* rhombohedral zirconium disulfide (R-3m): r2SCAN+rVV10 average electron effective mass 0.53 m_e
* monoclinic KCoHfS3 (P2_1/m): r2SCAN average electron effective mass 0.69 m_e
* orthorhombic Tl2SrSiO4 (Pmn2_1): r2SCAN+rVV10 average electron effective mass 0.51 m_e
* trigonal Tl6Ge2O7 (P-3): r2SCAN average electron effective mass 0.41 m_e
* tetragonal ErBi2O4Br (P4/mmm): r2SCAN average electron effective mass 0.27 m_e
* monoclinic bismuth orthoborate (P2_1/c): r2SCAN average electron effective mass 1.30 m_e
* monoclinic Na2Ho2B2TeO10 (P2_1/c): r2SCAN average electron effective mass 0.71 m_e
* orthorhombic Sr3BiP (Pnma): r2SCAN+rVV10 average electron effective mass 0.17 m_e
* orthorhombic CaSbO2At (Cmcm): r2SCAN average electron effective mass 0.61 m_e
* C13H8Cl2N6O2 (P-1): r2SCAN+rVV10 average electron effective mass 13.00 m_e
* triclinic C28H26Si2 (P-1): r2SCAN+rVV10 average electron effective mass 3.80 m_e
* RbNH2SO3 (Pbca): r2SCAN average electron effective mass 0.51 m_e